Within LDA (VWN), TaTiNb4Ge4 (P4/m) is found to have a D(E) averaged from about 0.4 eV below to about 0.4 eV above EF of 0.533 states/eV per atom. Within MS-B86bl, Nb3SeS (Cmcm) is found to have a D(E) averaged from about 0.4 eV below to about 0.4 eV above EF of 0.516 states/eV per atom. La2Ni9Si (Cmmm, #65) was studied in HISS, where its D(E) averaged from about 0.4 eV below to about 0.4 eV above EF equals 0.449 states/eV per atom. A neutral Pd interstitial in PdZn2F6 (P-31m) (27-atom cell) was studied in DFT-PBEsol (remark: doubtful: a missing or small moment may come from starting with too little spin, or none), where its D(E) averaged from about 0.4 eV below to about 0.4 eV above EF equals 0.300 states/eV per atom. Substitutional W on the Ta site in TaNbCo3Cu (Amm2, #38) (1 in 6) was studied in r²SCAN-L, where its D(E) averaged from about 0.4 eV below to about 0.4 eV above EF equals 1.324 states/eV per atom. Within DFT-r2SCAN, substitutional Ag on the Au site (site 1 of 4) in Au4In3Sn3 (P3m1, #156) (1 in 12) is found to have a D(E) averaged from about 0.4 eV below to about 0.4 eV above EF of 0.349 states/eV per atom. Substitutional Zn on the Al site in MgLa2Al (P4/mmm, #123) (1 in 8) was studied in r²SCAN+SOC, where its D(E) averaged from about 0.4 eV below to about 0.4 eV above EF equals 0.778 states/eV per atom. The (100) surface of TiCu4 (Pnma) (8.9 Å film) was studied in vdW-DF3-opt1, where its D(E) averaged from about 0.4 eV below to about 0.4 eV above EF equals 0.595 states/eV per atom.